Simulation summary

- half-Heusler yttrium platinum bismuthide: HSE06 with spin-orbit coupling calculated bandgap 0.00 eV
- CuHg2InSe4 (Cm): r2SCAN+rVV10 formation energy from the elements -0.36 eV per atom
- Sm4PdCu3(001) (No. 25), slab: large: the study of adsorption in HSE06+D4 (starting from r2SCAN's structures) energy of adsorption of CO from the D4-corrected HSE06 hybrid functional -2.054 eV
- AgAsF6 (R-3): DFT-HSE06 calculated lowest direct bandgap 4.43 eV
- Sn23Ge8RuTe32 (No. 8): r2SCAN+rVV10 net magnetic moment μ 0.00 Bohr magnetons per atom
- MnB2O4 (No. 60): r2SCAN+U modulus of rigidity 31 GPa, Young modulus 83 GPa
- MnTi16Sn3O40 (No. 1): DFT-r2SCAN formation energy from the elements -3.01 eV per atom
- PtGaSn (No. 216): r2SCAN+rVV10 surface energy of the most stable facet and termination 0.85 J/m2, WF of the most easily formed facet in its most stable termination 4.56 eV